Calculated properties

Within LDA, cinnabar (HgS) (P3_221, #154) (+1.5% biaxial strain in the (11-20) plane, other dimensions held) is found to have an energy relative to the unstrained structure of 3.966 meV per atom and a mean in-plane stress σ∥ (positive = tensile) of 1.922 GPa. C6H4Br2O2Se (Pc, #7) (at 1 GPa) was studied in HSE06+D3(BJ), where its electron band mass equals 1.08 m_e.